According to evGW0@PBEsol, SrPbSnO₄ (Cmcm) (using the SrCaSnO₄ cell parameters) has a calculated band gap of 3.9 eV.
According to PBEsol, PbGeSO₆ (P312) has a volume per atom of 12 A^3/atom.
At the LAK level, Mg2VO3 (Immm) shows a magnetization M of 0.0 Bohr magnetons per atom.
At the HSE06 level, stannite-type Cu₂CdSnTe₄ (uniaxial strain ε = +2% along [110]) shows a calculated lowest direct bandgap of 0.614 eV.
At the PET-OMat-S (machine-learned potential) level, Pd₂Au₂Al (I4/mmm) shows a volume per atom of 16 A^3/atom.
According to PET-MAD-S 1.6 (machine-learned potential), PtAgCuAl (Pmmm) ((001) plane strained biaxially by +1.6%, remaining dimensions unchanged) has a strain energy per atom of 7.524 meV per atom and an average in-plane normal stress (+ tensile, − compressive) of 5.032 GPa.
According to BEEF-vdW, HfZrNi₂Au (Cmmm) (biaxial ε∥ = +1%, (001) plane) has a volume per atom of 17 A^3/atom.
At the PBEsol level, NiAg₂Cu₄ (R3m) (pressure: 15 GPa) shows a mean density of states in a window of roughly ±0.2 eV centred on EF of 0.416 states/eV per atom and a largest on-site spin moment of 0.000 μ_B.